formula, system, theory, remark, quadrupole coupling C_Q of ¹¹⁵In [MHz]
a-InGaZnO₄, "In atom (bonded to 5 O at 2.10 to 2.20 Å), defect-free quenched configuration #1", r2SCAN with semicore states, "such values missed their lab check, which had only other elements; a learned potential made the glass; the sign means little, as η is near 1", -175